Computed values

Formula & Case & Functional & Remark & Reaction barrier referenced to the separately adsorbed reactants [eV] \\
\hline
reaction Ir(hfac)(CO)2* + H* → Ir(CO)2* + Hhfac* on Ir(100) & Hhfac: hexafluoroacetylacetone (enol), hfac: hexafluoroacetylacetonate & rev-vdW-DF2 & this method missed its lab check; the saddle is only one stage's, and another may be higher; the barrier may be too low, as DFT didn't follow the whole path; DFT didn't follow the whole path & 0.91 \\